The band of the bend of CH bonded to two C and Hf (the 5th highest in wavenumber of 5 such; 3 modes per cell) at the reacting site before the step O-Hf(C5H5)(OH)2* + H2O → O-Hf(OH)3* + CpH (earlier: HfCp(NMe2)3 binds at O-H and loses NMe2 as HNMe2, then H2O replaces the grafted group's NMe2 with OH, releasing HNMe2 (twice)) on hydroxylated (101) face of α-cristobalite SiO₂ with 4.9 OH nm⁻² present as single silanols (1.6 nm² per periodic cell) was studied in rev-vdW-DF2 (remark: such values missed their lab check in r2SCAN+rVV10), where its ω_harm (intensity-weighted mean) equals 793 cm^-1.
Ta in an interstitial position in Si₂CN₄ (silicon carbodiimide nitride) (space group #41) was studied in DD-RSH-CAM (remark: a lower state may be missing; spin-orbit coupling matters here, and is left out; less sure for a partly filled d or f shell; the carriers may be the host's own; a charge may not be stable; this method missed its lab check), where its (-/3-) transition level above the valence band equals 6.45 eV and its (-/3-) transition level below the conduction band equals 1.01 eV.
Within rev-vdW-DF2, an ordered monolayer of the alcohol C10H5F17O (R-OH → RO* + ½ H2, R = 1H,1H,2H,2H-perfluorodecyl) on uncoated TiN(100) substrate (3.74 × 10¹⁴ molecules/cm², 2 per cell) (remark: not checked against measurements) is found to have an energy of reaction per attached molecule starting from the unfunctionalised substrate and the gas (negative if downhill) of -1.89 eV, an area-normalised energy of reaction between the uncoated substrate and the vapour (negative when exothermic) of -7.1 eV/nm² and a surface work function prior to functionalisation of 3.18 eV.
N₂H₄* dissociation to NH₂NH* + H* on O/Ru(10-15) with 8.9 O atoms/nm² (slab cell with a surface area of 1.35 nm²) was studied in r²SCAN+rVV10//rev-vdW-DF2 (remark: the same calculation in rev-vdW-DF2 missed its lab check on clean surfaces' barriers; the layer rearranges into a higher form than its reference, and a lower one may exist; the search may have missed a lower arrangement of the layer), where its activation energy (Ea) relative to the adsorbed reactant state equals 1.44 eV, its reverse activation energy relative to the separately adsorbed products equals 0.74 eV and its ΔETS relative to the clean surface (gas-phase reference for both) equals 0.54 eV.
Within PBEsol on HSE06 geometries, La on Zr's site next to Nb on Zr's site in monoclinic ZrO2 (space group P21/c) (charge -1, spin 1/2, about C1 symmetry, nucleus: Nb with 7 O at 1.98 to 2.29 Å, part of the defect and with the most spin) (remark: not checked against measurements) is found to have a ⁹³Nb quadrupole coupling constant e²Qq/h of -101 MHz.
Within ωB97M-V//r²SCAN+rVV10, the reaction La(CH3COO)2* + Cl* + CH3COOH(g) → La(CH3COO)3* + HCl(g) at a top La atom (originally bonded to 8 Cl) on LaCl3(10-10) (1.96 nm² cell) (remark: not checked against measurements) is found to have an energy of reaction for ligand uptake of -0.18 eV.
Within r²SCAN, an In atom (bonded to 6 O; 3.47 Å from the defect) at interstitial H (charge -1; as a hydroxyl; nearest metals Zn at 2.3 Å, In at 2.5 Å, In at 2.7 Å, In at 2.8 Å and In at 2.9 Å) in amorphous In-Zn oxide (In:Zn = 2:1) (remark: not checked against measurements; a learned potential made the glass; it may ionize in a larger cell; metals trap two of the electrons, and in HSE06 such forms are almost never as stable as charge +1; without the cell's charged background, about 0.2 eV higher per unit of positive charge; with the core hole its sign may differ) is found to have an initial-state indium 1s core-electron binding energy minus its mean value in the film without defects of 0.03 eV and an initial-state In 1s core-level binding energy shift relative to the same atom in the defect-free structure of -0.06 eV.
Within GGA-PBEsol, layered hexagonal (held flat) Zn₀.₆₇Mg₀.₃₃O with S on 4.17% of the anion sites (zero stress, one Zn₃₂Mg₁₆O₄₆S₂ special quasirandom structure (SQS)) (remark: not checked against measurements) is found to have an a lattice parameter of 3.459 angstrom and a lattice parameter c of 4.447 angstrom.
Within LAK ΔSCF on r²SCAN geometries, a Ga atom (with a share of the trapped electrons; neighbours O at 1.89, 1.90 and 1.93 Å; nearest metal Ga at 2.56 Å; 1.77 Å from the defect) at an O vacancy (charge 0; the missing O was bonded to 3 Ga; nearest metals Ga at 1.5 Å, Ga at 1.8 Å, Ga at 2.4 Å, Ga at 2.9 Å and In at 3.6 Å) in amorphous In-Ga oxide (In:Ga = 1:5) (remark: not checked against measurements; a learned potential made the glass) is found to have a Ga 2p core-level binding energy shift relative to the Ga average in the defect-free film of -0.69 eV.
Y on C's site in C (space group Fd-3m) (net spin 1 μB at charge +2 and 0 μB at charge +1) was studied in DD-r²SCAN (remark: may be a broken-symmetry spin state; the spin is unsure), where its mass-weighted atomic displacement between the relaxed +2 and +1 charge states equals 2.43 amu^½ Å and its largest single-atom relaxation between charge states +2 and +1 equals 0.23 angstrom.
O* on Al-terminated NiAl(100) (* = surface-bound atom) was studied in rev-vdW-DF2 (remark: this method missed its lab check), where its formation energy relative to H₂O(g) and H₂(g) equals -1.82 eV.
Within GGA-PBEsol, the band of the rock of NH2 bonded to Si (5 modes per cell) at the reacting site before the step Mo(CO)6 → Mo(CO)5* + CO on β-Si₃N₄(0001) covered with NH₂ (6.0 nm⁻²) and NH (6.0 nm⁻²) (1.5 nm² per periodic cell) (remark: such values missed their lab check in r2SCAN+rVV10) is found to have an ω_harm (intensity-weighted mean) of 876 cm^-1.
Within collision-limit rate theory on PW6B95-D3(BJ)//ωB97X-D3(BJ), the gas-phase ligand exchange NbH3Cl2 + BH3 → NbH4Cl + BH2Cl (remark: not checked against measurements; no saddle was found, and the real rate may be far lower; the pair may be trapped as a complex) is found to have an upper limit to log₁₀ k at 100 °C (high-pressure limit, k in cm³ molecule⁻¹ s⁻¹) of -23.7, an upper limit to log₁₀ k at 200 °C (high-pressure limit, k in cm³ molecule⁻¹ s⁻¹) of -20.4, an upper limit to log₁₀ k at 300 °C (high-pressure limit, k in cm³ molecule⁻¹ s⁻¹) of -18.2 and an upper limit to log₁₀ k at 400 °C (high-pressure limit, k in cm³ molecule⁻¹ s⁻¹) of -16.6.
Zn on Si's site in TiSi2 (space group Cmcm) (the lowest of the inequivalent sites) was studied in r²SCAN, where its q_Bader(Zn) equals -0.15 e, its atomic magnetic moment of zinc equals 0 μB, its relaxation volume ΔV_rel equals 0.7 Å3, its minimum Zn-Si distance equals 2.50 angstrom and its minimum Zn-Ti distance equals 2.72 angstrom.
Within r²SCAN on HSE06 geometries, substitutional W on the Ga site in beta-gallia (charge +1, spin 1, on the Ga site with 6 O at a mean 2.00 Å, about C1 symmetry, nucleus: Ga with 6 O at 1.91 to 2.14 Å, 3.16 Å from the atom with the most spin) is found to have an e²qQ/h for ⁶⁹Ga of 12.0 MHz and a spin density integrated over the atom's Voronoi cell of 0.011 electrons.
A surface Si atom (bonded to 3 Si, and to Cl of the adsorbate; 0.2 Å above the adsorbate-free surface's top heavy atom) beside reacted SiH2Cl2 (split into ClH2Si (on Si) and Cl (on Si)) on bare Si(111) reconstructed 2×2 with adatoms and rest atoms (adsorbed at a surface density of 0.65 × 10¹⁴ per cm²) was studied in r²SCAN on r²SCAN+rVV10 geometries (remark: the real surface's full reconstruction is left out; other products may be lower), where its initial-state Bader charge of Si (no core hole) equals 0.72 e and its Q_Bader of Si (final state, incl. core-hole charge) equals -0.19 e.
acetylacetone (enol) adsorbed on fluorinated MgO(111), with 13.1 bridging F per nm² (adsorbed as the whole molecule, 1.09 per square nanometre) was studied in rev-vdW-DF2//r²SCAN+rVV10 (remark: not checked against measurements), where its E_ads (negative for stable adsorption) equals -0.39 eV.
Substitutional Al on the Si site next to substitutional F on the O site in sinoite (disilicon dinitride oxide) (charge -1, spin 1/2, about C1 symmetry, nucleus: Si with 1 O at 1.63 Å and 3 N at 1.71 to 1.73 Å, 3.1 Å from the atom with the most spin) was studied in PBEsol on HSE06 geometries (remark: this charge is never the stable one; the isotropic part lacks core polarization), where its isotropic HFCC of ²⁹Si equals -37.3 MHz and its anisotropic ²⁹Si hyperfine constant b (A∥ = a + 2b) equals -2.65 MHz.
The reaction Ru(chd)(CO)3 → Ru(chd)(CO)2* + CO (neutral ligand's displacement; chd = 1,3-cyclohexadiene) on hydroxyl-terminated α-Al₂O₃(0001), 15.3 bridging OH per nm² (in-plane supercell area 1.37 nm²) was studied in HSE06-D3(BJ)//r²SCAN+rVV10 (remark: not checked against measurements; a higher saddle may lie on the way; a lower path may exist; the path ends above the lowest product, and the step's own rise may be far lower; the saddle may be that of another motion), where its Ea,overall incl. desorption (largest energy increase from any state to a later one) equals 1.84 eV.
Within HISS, interstitial O in amorphous In-Ga-Zn-O with an In:Ga:Zn atomic ratio of 4:1:1 (site hosting a peroxo group at defect charge 0, one O bound to two In (2.15, 2.37 Å) and the other to three In (2.15, 2.28, 2.38 Å)) (remark: a learned potential made the glass; not checked against measurements, and a related check on crystals missed; a single hole may be bound too weakly; one site in one model; includes a lasting rearrangement of the glass) is found to have a correlation energy U of -0.62 eV.
Within LAK on r²SCAN geometries, an In atom (bonded to 6 O; 3.79 Å from the defect) at two interstitial H from a split H2 (charge 0; as one H on metal and a hydroxyl; the metals nearest to either H are In at 1.9 Å, In at 2.0 Å, In at 2.5 Å, In at 2.6 Å and In at 2.7 Å) in amorphous oxide with a metal composition of In:Ga:Zn = 10:1:1 (remark: such values missed their lab check, which had only other elements; a learned potential made the glass) is found to have a ¹¹⁵In C_Q of 320 MHz.
Within DD-r²SCAN, La on Hf's site next to W on Hf's site in monoclinic HfO2 (space group P21/c) (in its lowest form at each charge) (remark: the supercell may bias an open shell's anisotropy; not checked against measurements) is found to have a formation energy sensitivity to equibiaxial tensile strain in the (001) plane for the defect with charge 0, ∂E_form/∂ε of -183 meV/% and a ∂E_form/∂ε for [100] uniaxial loading with free lateral relaxation, tensile strain positive, charge 0 of -63 meV/%.
P hopping between interstitial positions in IrSi (iridium monosilicide) (space group #62) (in its equilibrium configuration P kicks out a host Si and occupies its site, at the rate-limiting transition state for 3D diffusion, P coordinated by 4 Si and 6 Ir, host Si displaced off-lattice) was studied in r²SCAN, where its minimum P-Si distance equals 2.31 angstrom, its minimum P-Ir distance equals 2.32 angstrom and its distance from P to the nearest ideal Si lattice site (vacant) equals 1.67 angstrom.
Within HISS, substitutional N on the S site in zinc blende ZnS (M_tot = 1 μ_B at q = 0, M_tot = 0 μ_B at q = -1) (remark: one vibration describes it poorly; such barriers missed their lab check, and real ones can be far lower) is found to have a classical electron-capture energy barrier from the crossing of the configuration-coordinate curves, initial charge 0 of 0.60 eV.